Simulation summary

Compound & System & Theory & Remark & Result \\
\hline
reaction Ru(dmpd)2* + O* → Ru(CH3C(CH2)CC(CH2)CH3)(dmpd)* + OH* on Ru(10-11) & dmpd: 2,4-dimethylpentadienyl & harmonic transition-state theory on r2SCAN+rVV10//rev-vdW-DF2 & the same calculation in rev-vdW-DF2 missed its lab check on barriers & log10 of the forward rate constant in site⁻¹ s⁻¹ at 200 °C and unit coverages 5.0; log10 of the forward rate constant in site⁻¹ s⁻¹ at 300 °C and unit coverages 6.5; log10 of the forward rate constant in site⁻¹ s⁻¹ at 400 °C and unit coverages 7.5 \\
splitting of surface-bound Si$_3$H$_8$ into adsorbed SiH$_3$SiHSiH$_3$ and one hydrogen adatom on the silicon-terminated (10-12) face of NbSi$_2$ precovered with 16.3 fluorine atoms per square nanometer & A = 1.53 nm² & harmonic transition-state theory on RPBE//rev-vdW-DF2 & the surface itself rearranges; the layer rearranges into a lower form than its reference; it may split as it lands; the layer has a lower arrangement that the search missed; counts from the reactant's rearranged layer; may include a further rebuilding of the surface; the reactant is unbound in this method, so this means little & base-10 logarithm of the forward reaction rate constant in s⁻¹ at 200 °C -1.5; base-10 logarithm of the forward reaction rate constant in s⁻¹ at 300 °C 1.0; base-10 logarithm of the forward reaction rate constant in s⁻¹ at 400 °C 2.7 \\
the reaction CH3CH2I* → CH2CH2I* + H* on Rh(111) precovered with 9.9 F per nm² & 1.01 nm² cell & harmonic transition-state theory on optB88-vdW//rev-vdW-DF2 & the same calculation in rev-vdW-DF2 missed its lab check on clean surfaces' barriers; the barrier may be too high, as the path starts above the reactants' lowest state & base-10 logarithm of the forward reaction rate constant in s⁻¹ at 200 °C 2.0; base-10 logarithm of the forward reaction rate constant in s⁻¹ at 300 °C 3.6; base-10 logarithm of the forward reaction rate constant in s⁻¹ at 400 °C 4.9; common logarithm of the rate constant of the back reaction in s⁻¹ per site, at 300 °C and unit coverages 9.0 \\
reaction MoH2Cp2* → MoH2(Cp)* + (Cp)* on Mo(110) precovered with 1.7 (Cp) per nm² & A = 1.75 nm² & harmonic transition-state theory on r2SCAN+rVV10//rev-vdW-DF2 & the same calculation in rev-vdW-DF2 missed its lab check on clean surfaces' barriers; an adsorbate's ring lies on the surface, and has nearly left its metal; may be too fast, as any rise to the separated fragments isn't counted & base-10 logarithm of the forward reaction rate constant in s⁻¹ at 200 °C 9.4; base-10 logarithm of the forward reaction rate constant in s⁻¹ at 300 °C 10.0; base-10 logarithm of the forward reaction rate constant in s⁻¹ at 400 °C 10.5 \\
reaction SiH$_3$Cl* → SiH$_3$* + Cl* on Ni/Si-terminated NiSi(111) precovered with 6.9 Cl per nm² & A = 1.16 nm² & harmonic transition-state theory on r2SCAN+rVV10//rev-vdW-DF2 & the same calculation in rev-vdW-DF2 missed its lab check on clean surfaces' barriers; the surface itself rearranges; the layer rearranges into a higher form than its reference, and a lower one may exist; DFT didn't follow the whole path & base-10 logarithm of the forward reaction rate constant in s⁻¹ at 200 °C -3.7; base-10 logarithm of the forward reaction rate constant in s⁻¹ at 300 °C -1.3; base-10 logarithm of the forward reaction rate constant in s⁻¹ at 400 °C 0.3; base-10 logarithm of the reaction probability per incident gas molecule at 300 °C, if not blocked by the layer -13.8 \\
CC(O)CO(ads) → CC(C)O(ads) + O(ads) on the Ir(100) surface & - & harmonic transition-state theory on RPBE//rev-vdW-DF2 & - & base-10 logarithm of the forward reaction rate constant in s⁻¹ at 200 °C -3.7; base-10 logarithm of the forward reaction rate constant in s⁻¹ at 300 °C -1.0; base-10 logarithm of the forward reaction rate constant in s⁻¹ at 400 °C 0.9; common logarithm of the rate constant of the back reaction in s⁻¹ per site, at 300 °C and unit coverages 5.2 \\
decomposition of Mo(CO)6* to Mo(CO)5* + CO* on t-MoSi2(112) with Si termination and a precoverage of 4.8 CH3/nm² & 1.65 nm² surface supercell & harmonic transition-state theory on RPBE//rev-vdW-DF2 & the surface itself rearranges; the layer rearranges into a higher form than its reference, and a lower one may exist; may be too fast, as any rise to the separated fragments isn't counted; the reactant is unbound in this method, so this means little & base-10 logarithm of the forward reaction rate constant in s⁻¹ at 200 °C -39.8; base-10 logarithm of the forward reaction rate constant in s⁻¹ at 300 °C -31.0; base-10 logarithm of the forward reaction rate constant in s⁻¹ at 400 °C -24.8 \\
HMe-amd* → Me-amd* + H* on the Al/Ru-terminated RuAl(110) surface & HMe-amd: N,N'-dimethylacetamidine, Me-amd: N,N'-dimethylacetamidinate & harmonic transition-state theory on rev-vdW-DF2 & this method missed its lab check on barriers & base-10 logarithm of the forward reaction rate constant in s⁻¹ at 200 °C 6.6; base-10 logarithm of the forward reaction rate constant in s⁻¹ at 300 °C 8.0; base-10 logarithm of the forward reaction rate constant in s⁻¹ at 400 °C 9.0; common logarithm of the rate constant of the back reaction in s⁻¹ per site, at 300 °C and unit coverages 2.4; log10 of the reactive sticking coefficient at 300 °C 0.0 \\